La2ScAlO6 in P21/c by HSE -> calculated minimum direct band gap 5.93 eV, calculated SOC-corrected band gap 5.91 eV
MgCdZnAs2 in I41/acd by r²SCAN -> magnetic moment 0.00 μB/atom
CaGa2N2 in P-6m2, (21-30) surface plane by r²SCAN (remark: may be polar) -> surface energy σ 1.44 J/m2
praseodymium scandium oxide (PrScO3) in Pnma by r²SCAN -> percentage of the positive CTE contribution offset by negative-Grüneisen modes at 300 K (r2SCAN) 0.00 %, orientationally averaged coefficient of linear thermal expansion α_L at 300 K from fully quasiharmonic r²SCAN calculations 7.7 ppm/°C, highest linear thermal expansivity over all directions at 300 K from r2SCAN 9.8 ppm/°C, lowest principal thermal expansivity at 300 K from r²SCAN 4.0 ppm/°C, thermal expansion coefficient along the axis of lowest expansion at 300 K calculated with r2SCAN 4.0 ppm/°C, spread of the three axial thermal expansion coefficients at 300 K (r2SCAN) 5.8 ppm/°C
Rb2GeH2 in P-1, wavelength: 555, thickness: 200 by r²SCAN -> 555 nm reflectivity contrast between light polarizations 13 points
Fe2Co in P-3m1 by G₀W₀@PBEsol -> inelastic lifetime τ of 2 eV electrons from PBEsol-based G0W0 4.3 fs, electron IMFP at 2 eV from PBEsol-based G0W0 1.2 nm, electron IMFP at 5 eV from PBEsol-based G0W0 1.2 nm, hole lifetime at 2 eV (G0W0 on PBEsol) 5.1 fs, inelastic mean free path λ_h for holes at 2 eV from one-shot GW with a PBEsol starting point 0.9 nm, ratio of majority-spin to minority-spin electron inelastic mean free paths at 2 eV (G0W0 on PBEsol) 24.5
FeNi2 in Immm, (051) surface plane by r²SCAN -> surface energy σ 2.44 J/m2
HfSnO4 in P21212 by Boltzmann equation in r2SCAN -> wave-like tunneling fraction of the lattice thermal conductivity at 300 K from the Boltzmann transport equation with r2SCAN 2.01 %, ratio of maximum to minimum directional lattice thermal conductivity at 300 K from the Boltzmann transport equation with the r2SCAN functional 1.68, r2SCAN BTE phonon thermal conductivity κ_ph in the direction of poorest heat conduction at 300 K 9.10 W/mK, average frequency-normalised phonon linewidth at 300 K (Boltzmann transport, r2SCAN) 1.11 %, average lattice thermal conductivity at 300 K from the Boltzmann transport equation with r2SCAN 13.00 W/mK, isotropically averaged lattice contribution to the thermal conductivity for a crystallite size of 20 nm at 300 K (DFT, r2SCAN) 4.6 W/mK
ScNbB4 in P6/mmm by r²SCAN -> minimum over directions of the r2SCAN phonon-limited resistivity ρ at 300 K 7.08 micro-ohm cm, resistivity anisotropy ρ_max/ρ_min (r2SCAN) 1.74, resistivity due to phonon scattering at 77 K, calculated with Ziman's formula 0.37 micro-ohm cm, phonon-limited temperature coefficient of resistivity α (r2SCAN, 300 K) 0.526 % per K, Drude momentum relaxation time at T = 300 K calculated with r²SCAN 30.2 fs, ħω_p (r²SCAN) 4.43 eV
Hf2TiNb3O9N3 in P21, (201) surface plane by r²SCAN -> surface energy σ 1.37 J/m2
Bi2Mo3Te3 in P21/m, (10-2) surface plane by r2SCAN+rVV10 -> surface energy σ 0.20 J/m2
K2TlW2Mo2O12 in P-4m2 by r²SCAN -> rigidity modulus 123 GPa, Young modulus 308 GPa